Computed values

Task: estimate the r2SCAN+rVV10 result for AlCl3 on an amorphous SiO2 surface with an Si-CH3 density of 4.1 nm⁻² (0.69 intact molecules per nm²) (remark: one small patch, and a learned potential made the glass).
Answer: total Bader charge summed over the adsorbate atoms, net of nuclear charge 0.00 e and VL shift upon adsorption 1.04 eV

Task: estimate the rev-vdW-DF2 result for Al(CH3CH(CH2)CH3)3 adsorbed on Al/Ni-terminated NiAl(110) precovered with 1.8 (Cp) per nm² (A = 1.64 nm²) (remark: an adsorbed state may be short-lived).
Answer: q_Bader(ads) -0.14 e, adsorption-induced work function shift Δφ 0.10 eV and highest harmonic vibrational frequency of the adsorbate 3002 cm^-1

Task: estimate the rev-vdW-DF2 result for CH3CH2I adsorbed on Ir(111) precovered with 1.9 hfac per nm² (1.61 nm² cell, hfac: hexafluoroacetylacetonate).
Answer: q_Bader(ads) 0.41 e, adsorption-induced work function shift Δφ -0.55 eV and highest harmonic vibrational frequency of the adsorbate 3035 cm^-1

Task: estimate the r2SCAN+rVV10 result for 1,3-dimethylimidazol-2-ylidene adsorbed on hydroxylated α-Al2O3(0001), with 15.3 bridging OH per nm² (0.73 intact molecules per nm²).
Answer: total Bader charge summed over the adsorbate atoms, net of nuclear charge 0.08 e and VL shift upon adsorption -0.57 eV

Task: estimate the r2SCAN+rVV10 result for SiMe4 adsorbed on bare Rh(111) (coverage 1.01 per nm², intact).
Answer: total Bader charge summed over the adsorbate atoms, net of nuclear charge 0.03 e and ΔWF on adsorption -0.74 eV

Q: What does r2SCAN+rVV10 give for atomic H adsorbed on fluorinated rutile TiO2(110), with 5.2 terminal F and 5.2 bridging F per nm² (θ = 0.87 nm⁻²) (remark: a self-trapped state could be lower; the gap nearly closes, so it's sensitive to the cell and method; the surface is metastable, as it has a lower form)?
A: The total Bader charge summed over the adsorbate atoms, net of nuclear charge is 0.75 e, the VL shift upon adsorption is -0.44 eV and the adsorbate spin magnetic moment from Hirshfeld partitioning (absolute value) is 0.00 μB.

Task: estimate the r2SCAN+rVV10 result for tBuOH adsorbed on Ru(0001), with a quarter layer of O in hcp hollows (2×2) (0.99 intact molecules per nm²).
Answer: total Bader charge summed over the adsorbate atoms, net of nuclear charge 0.07 e and ΔWF on adsorption -1.06 eV

Q: What does rev-vdW-DF2 give for CH3CO on δ-Ni2Si(100), Ni-terminated, in the b < a < c axis setting?
A: The q_Bader(ads) is -0.32 e, the adsorption-induced work function shift Δφ for a surface area of 1.05 nm² per adsorbate is -0.31 eV and the highest harmonic vibrational frequency of the adsorbate is 3040 cm^-1.